First-principles data

crystal  case  method  remark  result
hydroxylated α-cristobalite SiO2(101) with 4.9 single silanols per nm²  reaction B-O-H* + HfCl4 → B-O-HfCl3* + HCl (next cycle's ligand exchange; following O-H* + BCl3 → O-BCl2* + HCl and then O-BCl2* + H2O → O-BCl(OH)* + HCl and then O-BCl(OH)* + H2O → O-B(OH)2* + HCl; the grafted B is bonded to one O of the surface), 1.63 nm² simulation cell  ωB97M-V//r2SCAN+rVV10  r2SCAN+rVV10 missed its lab check on barriers  activation barrier (from the adsorbed state) 0.83 eV; transition-state energy (relative to the separated reactants) -0.41 eV; reverse barrier (from the adsorbed products) 0.33 eV; overall barrier (largest rise from any state to a later one, desorption included) 1.04 eV
Si(100)-(2×1), with one OH and one H on each dimer, and every OH on the same side of the row  reaction Si-H* + aniline → Si-NHPh* + H2, 1.18 nm² cell  ωB97M-V//r2SCAN+rVV10  r2SCAN+rVV10 missed its lab check on barriers  activation barrier (from the adsorbed state) 1.85 eV; transition-state energy (relative to the separated reactants) 1.07 eV
otherwise H-saturated Si(001)(2×1)  reaction SiH3CH3(g) → SiH2CH3* + H* (dissociative adsorption; SiH2CH3 goes to the Ge atom and H to the Si atom) at the two atoms of one dimer (bare Si and bare Ge), 2.36 nm² simulation cell  ωB97M-V//r2SCAN+rVV10 with a CCSD(T) cluster correction  r2SCAN+rVV10 missed its lab check on barriers  activation barrier (from the adsorbed state) 0.41 eV; transition-state energy (relative to the separated reactants) -0.10 eV; reverse barrier 2.18 eV